Computed values

HfNb2Al in P4/mmm
functional: HSE06
min. optical phonon freq. at Γ (imag. as negative): 115.4 1/cm

AlAs, ε_biax = +2% in the (111) plane
functional: PBEsol
min. optical phonon freq. at Γ (imag. as negative): 338.6 1/cm
average electronic part of the relative permittivity: 9.785
direction-averaged n(0): 3.128
birefringence (ne − no): -0.042
experiment: unstrained AlAs (F-43m): refractive index 2.98 (at 870 nm); unstrained AlAs (zincblende, F-43m): electronic permittivity 8.16

scheelite LuNbO4
functional: PBEsol
min. optical phonon freq. at Γ (imag. as negative): 99.81 1/cm
average electronic part of the relative permittivity: 5.043
direction-averaged n(0): 2.246
birefringence (ne − no): -0.079

MoRu3Co2 in P-6m2
functional: PBEsol
min. optical phonon freq. at Γ (imag. as negative): 83.22 1/cm

In3GaAlSb5 in R3m
functional: PBEsol
min. optical phonon freq. at Γ (imag. as negative): 26.51 1/cm

Li2MgGeTe4 in I-4
functional: LDA
min. optical phonon freq. at Γ (imag. as negative): 30.64 1/cm

Lu2InBiO6 in R3
functional: MACE-MPA-0+D3(BJ) (machine-learned potential)
min. optical phonon freq. at Γ (imag. as negative): 95.05 1/cm

Ga2SeTe2 in Cc
functional: MACE-MPA-0 (machine-learned potential)
min. optical phonon freq. at Γ (imag. as negative): 34.55 1/cm

In2AlGaTe4 in C2
functional: r2SCAN
min. optical phonon freq. at Γ (imag. as negative): 27.57 1/cm

Cd3TeS2 in C2
functional: HSE06
remark: doubtful
min. optical phonon freq. at Γ (imag. as negative): 11.89 1/cm

BeCd2ZnTe4 in R3m
functional: HSE06
min. optical phonon freq. at Γ (imag. as negative): 28.35 1/cm

L12 Ni3Pd in Pm-3m
functional: PBEsol
min. optical phonon freq. at Γ (imag. as negative): 170.8 1/cm